Relaxed structures from a DFT study of O on As's site at the Al core of the 30° Shockley partial in AlAs (F-43m)

They can include metastable forms and reference structures, such as a clean host or a free molecule. Learned potentials proposed many of the starting structures, and made any amorphous part.

The defect in the perfect supercell (Al288As287O, charge +1), relaxed in r2SCAN:
576
Lattice="20.8685 -19.675 0 20.8685 19.675 0 0 0 16.0646" pbc="T T T"
As 20.877 -17.21 0.001
Al 23.198 -16.392 0
As 16.227 -13.945 0
As 23.187 -13.936 0
Al 18.546 -13.118 0.001
Al 25.506 -13.118 0
As 11.592 -10.669 0
As 18.543 -10.659 0
As 25.496 -10.661 0
Al 13.909 -9.842 0
Al 20.861 -9.837 0.001
Al 27.813 -9.846 0.001
As 13.909 -7.382 0
As 20.857 -7.378 0.001
As 27.79 -7.391 0.002
Al 9.277 -6.564 0.001
Al 16.226 -6.557 0
Al 23.174 -6.559 0.003
Al 30.095 -6.577 0.002
As 9.278 -4.103 0.001
As 16.229 -4.096 0
As 23.178 -4.1 0.004
As 37.141 -4.106 0.045
Al 4.65 -3.281 0.002
Al 11.596 -3.279 0
Al 18.547 -3.273 0.001
Al 25.493 -3.281 0.006
As 4.647 -0.821 0.001
As 11.596 -0.817 0
As 18.547 -0.812 0.001
As 25.503 -0.823 0
As 39.439 -0.809 0.006
Al 0.027 0.01 0.001
Al 6.966 0.002 0.001
Al 13.913 0.007 0.001
Al 20.866 0.004 0.001
Al 34.768 -0.021 0.023
As 27.825 2.448 -0.001
As 6.963 2.463 0.001
As 13.912 2.469 0
As 20.866 2.464 0.001
Al 9.28 3.288 0
Al 16.227 3.297 -0.001
Al 23.186 3.278 0.001
Al 30.146 3.255 0
Al 37.097 3.273 0.006
As 23.186 5.738 0.001
As 30.147 5.715 0.001
As 9.278 5.75 -0.001
Al 32.461 6.547 0
Al 11.594 6.576 -0.001
Al 18.548 6.565 0
Al 25.507 6.552 0.001
As 18.547 9.026 0.002
As 25.506 9.011 0.001
Al 20.87 9.836 0
Al 27.828 9.825 0.001
As 20.871 12.298 0.001
As 27.827 12.286 0.001
Al 23.195 13.114 0.001
As 23.196 15.575 0.002
Al 18.617 16.413 0.013
As 33.601 -4.1 1.845
Al 19.716 -16.391 2.009
As 19.708 -13.935 2.008
As 26.665 -13.936 2.008
Al 15.068 -13.122 2.008
Al 22.028 -13.115 2.008
As 15.068 -10.664 2.008
As 22.022 -10.656 2.008
As 28.977 -10.657 2.008
Al 17.385 -9.837 2.008
Al 24.341 -9.838 2.009
Al 31.291 -9.831 2.01
As 10.434 -7.386 2.008
As 17.384 -7.378 2.009
As 24.335 -7.379 2.01
As 31.294 -7.373 2
Al 12.751 -6.561 2.008
Al 19.701 -6.554 2.01
Al 26.65 -6.562 2.013
Al 33.615 -6.547 2
As 5.802 -4.106 2.011
As 12.754 -4.1 2.008
As 19.705 -4.094 2.01
As 26.682 -4.104 1.997
Al 8.121 -3.282 2.01
Al 15.071 -3.275 2.009
Al 22.023 -3.277 2.013
Al 29.007 -3.288 1.995
Al 35.908 -3.262 2.013
As 1.169 -0.818 2.011
As 8.121 -0.821 2.009
As 15.071 -0.814 2.009
As 22.027 -0.817 2.01
As 28.996 -0.837 1.993
As 35.951 -0.815 2.014
Al 31.335 -0.095 1.954
Al 3.491 0.001 2.01
Al 10.438 0.004 2.008
Al 17.388 0.011 2.009
Al 24.346 -0.002 2.01
Al 38.271 0.009 2.014
As 31.323 2.384 1.98
As 3.483 2.459 2.009
As 10.437 2.465 2.007
As 17.386 2.474 2.008
As 24.346 2.457 2.01
As 38.264 2.462 2.009
Al 5.803 3.28 2.009
Al 12.754 3.291 2.007
Al 19.707 3.285 2.009
Al 26.666 3.27 2.009
Al 33.62 3.262 2.004
As 19.705 5.746 2.009
As 26.666 5.728 2.009
As 33.621 5.721 2.005
As 12.75 5.755 2.006
Al 28.988 6.539 2.01
Al 8.114 6.559 2.009
Al 15.056 6.604 1.993
Al 22.027 6.558 2.009
As 22.026 9.018 2.01
As 28.986 9 2.01
As 15.04 9.083 1.972
Al 17.376 9.849 2.002
Al 24.348 9.832 2.01
Al 31.303 9.828 2.009
As 17.371 12.311 1.998
As 24.348 12.292 2.01
Al 19.703 13.113 2.003
Al 26.67 13.108 2.011
As 19.723 15.574 2.025
Al 22.046 16.399 2.011
Al 32.466 -3.293 3.949
As 20.872 -17.215 4.016
Al 23.192 -16.395 4.016
As 16.231 -13.938 4.016
As 23.186 -13.937 4.016
Al 18.549 -13.114 4.016
Al 25.505 -13.118 4.016
As 11.593 -10.671 4.015
As 18.546 -10.656 4.016
As 25.5 -10.659 4.016
Al 13.909 -9.842 4.016
Al 20.864 -9.834 4.017
Al 27.817 -9.841 4.017
As 13.909 -7.382 4.016
As 20.862 -7.375 4.017
As 27.818 -7.382 4.015
Al 9.276 -6.566 4.017
Al 16.226 -6.556 4.016
Al 23.18 -6.557 4.019
Al 30.136 -6.569 4.013
As 9.278 -4.105 4.017
As 16.23 -4.095 4.017
As 23.197 -4.097 4.015
As 30.153 -4.111 4.006
As 37.08 -4.095 4.008
Al 4.644 -3.284 4.019
Al 11.595 -3.279 4.016
Al 18.547 -3.27 4.019
Al 25.52 -3.283 4.012
As 4.644 -0.824 4.017
As 11.596 -0.818 4.016
As 18.547 -0.808 4.019
As 25.517 -0.825 4.013
As 32.475 -0.842 4.002
As 39.423 -0.817 4.018
Al 0.008 0.003 4.017
Al 6.963 -0.002 4.017
Al 13.912 0.008 4.016
Al 20.868 0.005 4.019
Al 27.838 -0.014 4.011
Al 34.784 0.001 4.021
As 27.834 2.443 4.012
As 6.959 2.458 4.017
As 13.91 2.47 4.015
As 20.866 2.465 4.019
As 34.785 2.455 4.015
Al 30.161 3.231 3.999
Al 9.277 3.28 4.016
Al 16.224 3.304 4.011
Al 23.188 3.278 4.019
Al 37.102 3.281 4.018
As 9.273 5.74 4.016
As 23.186 5.737 4.018
As 30.154 5.698 4.008
As 16.216 5.771 4.005
Al 25.508 6.549 4.018
Al 32.463 6.544 4.014
Al 11.588 6.563 4.017
Al 18.541 6.57 4.014
As 11.585 9.024 4.015
As 18.536 9.031 4.012
As 25.506 9.009 4.018
Al 20.861 9.838 4.015
Al 27.829 9.821 4.02
Al 13.899 9.851 4.012
As 13.897 12.312 4.012
As 20.859 12.299 4.015
As 27.827 12.283 4.019
Al 16.216 13.12 4.015
Al 23.184 13.113 4.015
As 23.19 15.573 4.021
Al 18.538 16.402 4.017
Al 19.714 -16.392 6.024
As 19.709 -13.935 6.024
As 26.663 -13.938 6.024
Al 15.071 -13.118 6.024
Al 22.028 -13.115 6.024
As 15.07 -10.66 6.024
As 22.024 -10.656 6.024
As 28.978 -10.658 6.024
Al 17.387 -9.835 6.024
Al 24.342 -9.837 6.024
Al 31.294 -9.839 6.024
As 10.434 -7.389 6.024
As 17.386 -7.376 6.024
As 24.342 -7.378 6.025
As 31.294 -7.38 6.025
Al 12.751 -6.561 6.024
Al 19.703 -6.553 6.024
Al 26.661 -6.562 6.024
Al 33.607 -6.55 6.025
As 5.802 -4.107 6.024
As 12.753 -4.1 6.024
As 19.713 -4.092 6.024
As 26.679 -4.103 6.024
As 33.605 -4.093 6.024
Al 8.121 -3.284 6.025
Al 15.07 -3.274 6.024
Al 22.035 -3.276 6.024
Al 28.999 -3.288 6.025
Al 35.924 -3.28 6.024
As 1.163 -0.82 6.024
As 8.12 -0.824 6.024
As 15.07 -0.812 6.025
As 22.034 -0.817 6.024
As 28.994 -0.833 6.025
As 35.945 -0.823 6.024
Al 3.485 -0.001 6.024
Al 10.438 0.001 6.024
Al 17.385 0.018 6.024
Al 24.356 -0.005 6.024
Al 31.312 -0.028 6.024
Al 38.261 0.006 6.024
As 31.315 2.43 6.024
As 3.481 2.457 6.024
As 10.435 2.461 6.024
As 17.38 2.484 6.024
As 24.353 2.454 6.024
As 38.263 2.461 6.024
Al 5.8 3.278 6.024
Al 12.751 3.286 6.025
Al 19.703 3.289 6.024
Al 26.675 3.265 6.025
Al 33.625 3.272 6.024
As 12.748 5.747 6.025
As 26.671 5.724 6.024
As 33.623 5.729 6.024
As 19.699 5.75 6.024
Al 28.996 6.522 6.024
Al 8.113 6.557 6.024
Al 15.063 6.575 6.025
Al 22.023 6.559 6.024
As 15.058 9.036 6.025
As 22.02 9.02 6.024
As 28.99 8.988 6.025
Al 17.379 9.845 6.024
Al 24.344 9.832 6.024
Al 31.303 9.825 6.024
As 17.378 12.307 6.024
As 24.342 12.292 6.024
Al 19.701 13.118 6.024
Al 26.666 13.107 6.025
As 19.697 15.578 6.024
Al 22.024 16.397 6.023
As 20.872 -17.215 8.031
Al 23.192 -16.395 8.032
As 16.231 -13.938 8.032
As 23.186 -13.937 8.032
Al 18.549 -13.114 8.031
Al 25.505 -13.118 8.032
As 11.593 -10.671 8.034
As 18.546 -10.656 8.032
As 25.5 -10.659 8.032
Al 13.909 -9.842 8.032
Al 20.864 -9.834 8.032
Al 27.817 -9.841 8.031
As 13.909 -7.382 8.032
As 20.862 -7.375 8.031
As 27.818 -7.382 8.033
Al 9.276 -6.566 8.031
Al 16.226 -6.556 8.031
Al 23.18 -6.557 8.031
Al 30.136 -6.569 8.036
As 9.278 -4.105 8.032
As 16.23 -4.095 8.031
As 23.197 -4.097 8.034
As 30.153 -4.111 8.043
As 37.08 -4.095 8.04
Al 4.644 -3.284 8.03
Al 11.595 -3.279 8.033
Al 18.547 -3.27 8.029
Al 25.52 -3.283 8.037
As 4.644 -0.824 8.031
As 11.596 -0.818 8.033
As 18.547 -0.808 8.03
As 25.517 -0.825 8.036
As 32.475 -0.842 8.047
As 39.423 -0.817 8.03
Al 0.008 0.003 8.03
Al 6.963 -0.002 8.032
Al 13.912 0.008 8.034
Al 20.868 0.005 8.03
Al 27.838 -0.014 8.038
Al 34.784 0.001 8.027
As 27.834 2.443 8.037
As 6.959 2.458 8.032
As 13.91 2.47 8.034
As 20.866 2.465 8.03
As 34.785 2.455 8.033
Al 30.161 3.232 8.048
Al 9.277 3.28 8.032
Al 16.224 3.304 8.037
Al 23.188 3.278 8.03
Al 37.102 3.281 8.03
As 9.273 5.74 8.032
As 23.186 5.737 8.03
As 30.154 5.698 8.04
As 16.215 5.771 8.046
Al 25.508 6.549 8.03
Al 32.463 6.544 8.034
Al 11.588 6.563 8.033
Al 18.541 6.569 8.034
As 11.585 9.024 8.034
As 18.536 9.031 8.036
As 25.506 9.009 8.03
Al 20.861 9.838 8.033
Al 27.829 9.821 8.03
Al 13.899 9.851 8.038
As 13.897 12.312 8.037
As 20.859 12.299 8.033
As 27.827 12.283 8.03
Al 16.216 13.12 8.033
Al 23.184 13.113 8.032
As 23.19 15.573 8.026
Al 18.538 16.402 8.03
Al 32.466 -3.293 8.1
Al 19.716 -16.391 10.039
As 19.709 -13.935 10.039
As 26.665 -13.936 10.04
Al 15.068 -13.122 10.04
Al 22.028 -13.115 10.04
As 15.068 -10.663 10.04
As 22.022 -10.656 10.04
As 28.977 -10.657 10.04
Al 17.385 -9.837 10.039
Al 24.341 -9.838 10.04
Al 31.291 -9.831 10.039
As 10.434 -7.386 10.04
As 17.384 -7.378 10.039
As 24.334 -7.379 10.039
As 31.294 -7.373 10.049
Al 12.751 -6.56 10.04
Al 19.701 -6.554 10.039
Al 26.65 -6.562 10.035
Al 33.615 -6.547 10.049
As 5.802 -4.106 10.038
As 12.754 -4.1 10.04
As 19.705 -4.094 10.037
Al 8.121 -3.282 10.04
Al 15.071 -3.275 10.04
Al 22.024 -3.277 10.037
Al 35.909 -3.262 10.036
As 1.17 -0.818 10.036
As 8.121 -0.821 10.04
As 15.071 -0.814 10.041
As 22.027 -0.817 10.039
As 35.951 -0.815 10.035
Al 3.491 0.001 10.039
Al 10.438 0.004 10.041
Al 17.388 0.012 10.04
Al 24.346 -0.002 10.039
Al 38.271 0.009 10.034
As 3.483 2.459 10.039
As 10.437 2.465 10.041
As 17.386 2.474 10.041
As 24.346 2.457 10.039
As 38.264 2.461 10.039
Al 5.803 3.28 10.04
Al 12.753 3.291 10.043
Al 19.707 3.285 10.039
Al 26.666 3.27 10.04
Al 33.62 3.262 10.043
As 19.705 5.746 10.039
As 26.666 5.729 10.04
As 33.621 5.721 10.043
As 12.749 5.755 10.044
Al 28.988 6.539 10.04
Al 8.114 6.559 10.04
Al 22.027 6.558 10.039
As 22.026 9.018 10.038
As 28.986 9 10.04
Al 17.376 9.849 10.046
Al 24.348 9.832 10.038
Al 31.302 9.828 10.04
As 24.348 12.292 10.038
Al 19.703 13.113 10.045
Al 26.67 13.108 10.039
As 19.723 15.574 10.022
Al 22.046 16.399 10.035
As 26.682 -4.104 10.051
Al 29.007 -3.288 10.054
As 28.996 -0.837 10.056
Al 31.335 -0.095 10.094
As 31.323 2.384 10.067
Al 15.056 6.604 10.058
As 15.04 9.083 10.078
As 17.371 12.311 10.05
As 33.601 -4.1 10.204
As 20.877 -17.21 12.047
Al 23.198 -16.393 12.048
As 16.227 -13.945 12.048
As 23.187 -13.935 12.049
Al 18.546 -13.118 12.046
Al 25.506 -13.118 12.049
As 11.592 -10.669 12.049
As 18.543 -10.659 12.047
As 25.496 -10.661 12.049
Al 13.909 -9.842 12.048
Al 20.861 -9.837 12.047
Al 27.813 -9.846 12.047
As 13.909 -7.382 12.048
As 20.857 -7.378 12.047
As 27.79 -7.391 12.046
Al 9.277 -6.564 12.048
Al 16.226 -6.557 12.048
Al 23.174 -6.559 12.047
Al 30.095 -6.577 12.047
As 9.278 -4.103 12.048
As 16.229 -4.096 12.048
As 23.177 -4.1 12.046
As 37.142 -4.107 12.003
Al 4.65 -3.281 12.047
Al 11.596 -3.279 12.048
Al 18.547 -3.273 12.047
Al 25.493 -3.281 12.043
As 4.647 -0.821 12.047
As 11.596 -0.817 12.049
As 18.547 -0.812 12.048
As 25.503 -0.823 12.048
As 39.439 -0.809 12.042
Al 0.027 0.01 12.045
Al 6.966 0.002 12.048
Al 13.913 0.007 12.049
Al 20.866 0.003 12.047
Al 34.768 -0.021 12.026
As 27.825 2.448 12.049
As 6.963 2.463 12.048
As 13.912 2.469 12.049
As 20.866 2.464 12.048
Al 9.28 3.288 12.049
Al 16.227 3.297 12.049
Al 23.186 3.278 12.048
Al 30.146 3.255 12.047
Al 37.097 3.273 12.043
As 23.186 5.738 12.047
As 30.147 5.715 12.048
As 9.278 5.75 12.049
Al 32.461 6.547 12.048
Al 18.548 6.565 12.048
Al 25.507 6.552 12.047
As 18.547 9.026 12.047
As 25.506 9.012 12.047
Al 20.87 9.836 12.048
Al 27.828 9.825 12.048
As 20.871 12.298 12.046
As 27.827 12.286 12.048
Al 23.195 13.114 12.046
As 23.197 15.574 12.044
Al 18.617 16.413 12.034
As 30.145 -4.126 12.087
As 32.504 -0.982 12.137
Al 27.822 -0.01 12.055
As 34.778 2.435 12.053
As 16.224 5.763 12.052
Al 11.594 6.576 12.052
As 11.587 9.044 12.051
Al 13.875 9.935 12.094
As 13.84 12.449 12.14
Al 16.213 13.101 12.07
Al 32.494 -3.486 12.395
Al 19.726 -16.385 14.056
As 19.709 -13.931 14.056
As 26.672 -13.929 14.057
Al 15.068 -13.122 14.056
Al 22.029 -13.114 14.056
As 15.068 -10.664 14.056
As 22.019 -10.657 14.057
As 28.989 -10.636 14.056
Al 17.385 -9.838 14.056
Al 24.337 -9.841 14.056
Al 31.309 -9.81 14.057
As 10.434 -7.386 14.057
As 17.384 -7.379 14.056
As 24.327 -7.383 14.057
As 31.278 -7.335 14.057
Al 12.751 -6.56 14.057
Al 19.701 -6.556 14.057
Al 26.64 -6.566 14.056
Al 33.446 -6.185 14.057
O 33.074 -4.292 14.057
As 5.803 -4.104 14.057
As 12.753 -4.1 14.057
As 19.704 -4.095 14.056
As 26.631 -4.109 14.056
Al 8.122 -3.281 14.057
Al 15.071 -3.275 14.057
Al 22.023 -3.278 14.057
Al 28.938 -3.297 14.057
Al 36.481 -3.087 14.056
As 1.174 -0.816 14.056
As 8.121 -0.82 14.057
As 15.071 -0.814 14.057
As 22.024 -0.818 14.057
As 28.985 -0.836 14.057
As 35.963 -0.76 14.057
Al 3.496 0.004 14.056
Al 10.439 0.004 14.057
Al 17.388 0.011 14.056
Al 24.342 -0.002 14.057
Al 31.309 -0.022 14.056
Al 38.322 0.038 14.057
As 31.305 2.433 14.056
As 3.487 2.463 14.056
As 10.437 2.466 14.057
As 17.386 2.473 14.056
As 24.345 2.457 14.057
As 38.268 2.48 14.056
Al 5.807 3.285 14.057
Al 12.754 3.29 14.057
Al 19.707 3.284 14.057
Al 26.664 3.272 14.057
Al 33.616 3.266 14.056
As 19.707 5.745 14.056
As 26.665 5.73 14.057
As 33.621 5.724 14.056
As 12.751 5.754 14.057
Al 28.986 6.541 14.057
Al 8.121 6.573 14.056
Al 15.062 6.587 14.058
Al 22.028 6.557 14.056
As 22.028 9.018 14.056
As 28.986 9.002 14.057
As 15.06 9.059 14.057
Al 17.391 9.838 14.056
Al 24.349 9.833 14.056
Al 31.302 9.829 14.057
As 17.399 12.301 14.056
As 24.349 12.293 14.056
Al 19.724 13.115 14.056
Al 26.671 13.11 14.057
As 19.731 15.578 14.056
Al 22.055 16.401 14.055
Al 32.493 -3.486 15.718
As 30.145 -4.126 16.026
As 32.504 -0.982 15.976
Al 13.874 9.935 16.02
As 13.84 12.449 15.974
Al 16.213 13.102 16.043
Al 27.822 -0.01 16.059
As 34.778 2.435 16.06
As 16.224 5.763 16.063
As 11.587 9.044 16.062
